DFT results

compound; system; theory; remark; in-plane stress σ along the 7.30 Å cell vector (bulk reference at the same strain, + tensile, − compressive) [GPa]; in-plane σ_bulk perpendicular to the 7.30 Å cell edge at the same strain (σ > 0 in tension) [GPa]; absolute off-diagonal in-plane stress σxy of the equally strained bulk crystal (x ∥ 7.30 Å lattice vector) [GPa]
freestanding ZrO2 membrane with (101) faces and 5 cation layers, derived from the tetragonal P42/nmc polymorph; +1.5% biaxially strained bare slab, indexed to a 3.6 × 3.6 × 5.2 Å cell; r²SCAN+rVV10; not checked against measurements; 4.25; 2.24; 0.00